DFT results

Within DFT-LDA, a nanosheet of ordered CuS0.5Te0.5 (space group P4mm, #99) (4-layer) is found to have a density of states within about 0.2 eV of the Fermi energy of 0.663 states/eV per atom.
BaAuIn2Ge (space group I4mm, #107) was studied in r2SCAN-L, where its density of states within about 0.4 eV of the Fermi energy equals 0.354 states/eV per atom.
Within r2SCAN meta-GGA, the (100) surface of SrSeO4 (space group Cmcm) (11.2 Å film) is found to have a calculated lowest direct band-gap energy E_dir of 4.780 eV.
Within HSE06 hybrid DFT, a (100) slab of CeCu2Si2 (space group I4/mmm, #139) (6.0 Å thick film) is found to have a work function φ of 4.02 eV.
SrPb2SnO (space group P4/mmm, #123) was studied in SevenNet-l3i5 (machine-learned potential) (remark: doubtful: the cell and its end members may not have kept one structure), where its mixing energy relative to Sr3SnO and Pb3SnO in the Pm-3m structure equals -106.7 meV per atom.
Within GGA-PBEsol, neutral V_Pt in Rh2PtSn (space group P4/mmm, #123) (calculated in a cell of 32 atoms) is found to have a density of states within about 0.4 eV of the Fermi energy of 0.892 states/eV per atom.
Within GGA-PBEsol, a (010) slab of ordered In0.8Ga0.2P0.8Sb0.2 (space group Imm2, #44) (4.2 Å thick film) is found to have an E_vac − E_CBM of 4.07 eV.
Within r2SCAN+SOC, Pb_Nb in Mg4ZrNb3N8 (space group R-3m, #166) (substitution level 1/6) (remark: doubtful: it includes the strain energy of another functional's geometry) is found to have a substitutional energy of 6.66 eV.